Simulation summary

* ordered Sn0.125Ge0.25Si0.625 (Pm, monoclinic), P at the Ge position (PGe) (next to 3 Si and 1 Sn), 1 out of 8: HSE (remark: doubtful: it includes the strain energy of another functional's geometry) energy of substitution 0.49 eV
* Mg3Cd4S6Se (Cm), Bi substituting for S (site 2 of 6), 1 in 12: HSE (remark: doubtful: it includes the strain energy of another functional's geometry) energy of substitution 3.94 eV
* In3Se4 (R-3m, rhombohedral), Ir at the In position (IrIn) (6-fold site), 1 out of 12: SevenNet-0 (machine-learned potential) (remark: doubtful: it includes the strain energy of another functional's geometry) energy of substitution 0.82 eV
* Pd9AgSn2 (P4/mmm), Cu substituting for Pd (site 2 of 4), 1 in 18: MACE-MPA-0 (machine-learned potential) energy of substitution 0.32 eV